First-principles data

Compound; System; Theory; Remark; Result
dissociation of adsorbed CH2CNH into CH2CN* and H* on Al-terminated NiAl(100); -; r2SCAN+rVV10//rev-vdW-DF2; the same calculation in rev-vdW-DF2 missed its lab check; "ETS − EIS, with the adsorbed reactant as initial state 1.54 eV; transition-state energy relative to the gas-phase reactant -2.14 eV"
the reaction AlCl* → Al* + Cl* on Al/Cu-terminated η2-CuAl(001) (axes b < c < a); -; rev-vdW-DF2; this method missed its lab check; "ETS − EIS, with the adsorbed reactant as initial state 0.31 eV; transition-state energy relative to the gas-phase reactant -1.59 eV"
reaction IrCp(CO)2* → Ir(CO)2* + (Cp)* on Ir(111) precovered with 5.0 O per nm²; 1.61 nm² cell; optB88-vdW//rev-vdW-DF2; "the same calculation in rev-vdW-DF2 missed its lab check on clean surfaces' barriers; an adsorbate's ring lies on the surface, and has nearly left its metal; DFT didn't follow the whole path"; ETS − EIS, with the adsorbed reactant as initial state 0.44 eV
cleavage of Al(CH3)2Cl* into Al(CH3)2* and Cl* on Al3Sc(111) with Al/Sc termination and 3.0 preadsorbed Cp per nm²; 2.03 nm² cell; RPBE//rev-vdW-DF2; "the surface itself rearranges; the saddle has no imaginary mode on a rigid slab; may include a further rebuilding of the surface; the reactant is unbound in this method, so this means little"; ETS − EIS, with the adsorbed reactant as initial state 0.44 eV
the reaction BOC(CH3)(CHC(CH3)(O))* → acac* + B* on Rh(100); acac: acetylacetonate; rev-vdW-DF2; this method missed its lab check; ETS − EIS, with the adsorbed reactant as initial state 1.14 eV
reaction Ni(dmap)2* → Ni(CH3N(CH3)CHCH(CH3)O)(dmap)* + H* on Ni/Si-terminated NiSi(111) precovered with 1.3 dmap per nm²; 1.54 nm² cell, dmap: 1-dimethylamino-2-propoxide; RPBE//rev-vdW-DF2; further bonds break past the saddle; "ETS − EIS, with the adsorbed reactant as initial state 1.88 eV; transition-state energy relative to the gas-phase reactant -0.29 eV"
reaction Pt(CH2)(CH3)(cod)* → Pt(CH3)(cod)* + CH2* on Pt(111); cod: 1,5-cyclooctadiene; RPBE//rev-vdW-DF2; an adsorbate's ring lies on the surface, and has nearly left its metal; ETS − EIS, with the adsorbed reactant as initial state 0.24 eV
PH* → H* + P* on Co/Si-terminated CoSi2(110); -; RPBE//rev-vdW-DF2; -; ETS − EIS, with the adsorbed reactant as initial state 0.24 eV
Mo(acac)3* ⟶ Mo(acac)2* + acac* over Mo(110) at a precoverage of 4.6 CH3 nm⁻²; 1.75 nm² cell, acac: acetylacetonate; rev-vdW-DF2; this method missed its lab check on clean surfaces' barriers; ETS − EIS, with the adsorbed reactant as initial state 1.49 eV
scission of AlH(CH3)* into AlH* and CH3* on Al-terminated ZrAl3 (110) in the D0₂₃ (ZrAl3-type) structure; -; optB88-vdW//rev-vdW-DF2; the same calculation in rev-vdW-DF2 missed its lab check; ETS − EIS, with the adsorbed reactant as initial state 0.54 eV
CF2CCHCCF* → CCCHCCF2* + F*, Al/Cu-terminated θ-CuAl2(101); -; optB88-vdW//rev-vdW-DF2; "the same calculation in rev-vdW-DF2 missed its lab check; the surface itself rearranges"; "ETS − EIS, with the adsorbed reactant as initial state 0.70 eV; transition-state energy relative to the gas-phase reactant -3.26 eV"
reaction Ru(CH3C(O)CC(CH3)O)(acac)* → Ru(acac)* + CH3C(O)CC(CH3)O* on Al-terminated RuAl(100); acac: acetylacetonate; rev-vdW-DF2; this method missed its lab check; ETS − EIS, with the adsorbed reactant as initial state 1.27 eV
Si2Cl6* → SiCl2SiCl3* + Cl* on TaSi2(10-12), Si-terminated, 2.6 N(CH3)2 nm⁻² precoverage; 1.53 nm² cell; optB88-vdW//rev-vdW-DF2; the same calculation in rev-vdW-DF2 missed its lab check on clean surfaces' barriers; "ETS − EIS, with the adsorbed reactant as initial state 1.15 eV; transition-state energy relative to the gas-phase reactant 0.22 eV; change in transition-state energy from the clean surface, with both energies relative to the gas 0.53 eV"
reaction Ti(N(CH3)2)2(HCl)N* → Ti(N(CH3)2)2N* + HCl* on N/Ti-terminated TiN(100); -; optB88-vdW//rev-vdW-DF2; "the same calculation in rev-vdW-DF2 missed its lab check; only an estimate, as no saddle converged; a reactant or product has no intact minimum"; ETS − EIS, with the adsorbed reactant as initial state 0.53 eV
the reaction cyclo[C(CH2)CCHCHCH]* → cyclo[C(CH)CCHCHCH]* + H* on Si-terminated ZrSi2(021) (axes c < a < b); -; r2SCAN+rVV10//rev-vdW-DF2; "the same calculation in rev-vdW-DF2 missed its lab check; the barrier may be far too high, as the path may not begin at the reactant's lowest pose"; ETS − EIS, with the adsorbed reactant as initial state 1.12 eV
the reaction SiH2SiH2* → 2 SiH2* on Ni-terminated δ-Ni2Si(100) (axes b < a < c) precovered with 2.9 PF3 per nm²; 1.05 nm² cell; RPBE//rev-vdW-DF2; "the layer rearranges into a higher form than its reference, and a lower one may exist; an earlier saddle may be higher"; "ETS − EIS, with the adsorbed reactant as initial state 1.09 eV; reverse activation barrier from the separately adsorbed products 0.88 eV; change in transition-state energy from the clean surface, with both energies relative to the gas 1.04 eV"